Calculated properties

alpha-quartz SiO2 [P3221], Al on Si's site next to interstitial Cu, charge -1, spin 1/2, about C2 symmetry, nucleus: O with 1 Si at 1.60 Å, 1 Al at 1.75 Å and 1 Cu at 2.07 Å, 2.07 Å from the atom with the most spin, mean of 2 alike by HSE06 hybrid DFT (remark: this charge is never the stable one) → net p spin on the atom (in its PAW sphere) 0.008 electrons
beta-silicon nitride, tin on the silicon site, charge -1, spin 1/2, about Cs symmetry, nucleus: N with 3 Si at 1.74 to 1.77 Å, 3.03 Å from the atom with the most spin by HSE06 hybrid DFT (remark: this charge is never the stable one) → net p spin on the atom (in its PAW sphere) 0.012 electrons
sapphire (aluminum oxide), defect pair of chlorine on the oxygen site and an oxygen-site vacancy, charge 0, spin 1/2, about C1 symmetry, nucleus: O with 4 Al at 1.82 to 2.01 Å, 2.62 Å from the atom with the most spin by HSE06 hybrid DFT → net p spin on the atom (in its PAW sphere) 0.034 electrons
HfO2 [Pca21], N on O's site, charge +2, spin 1/2, on the O site with 3 Hf at a mean 2.10 Å, about C1 symmetry, nucleus: O with 3 Hf at 2.05 to 2.14 Å, 2.54 Å from the atom with the most spin by HSE06 hybrid DFT (remark: the electron may be partly the host's own) → net p spin on the atom (in its PAW sphere) 0.029 electrons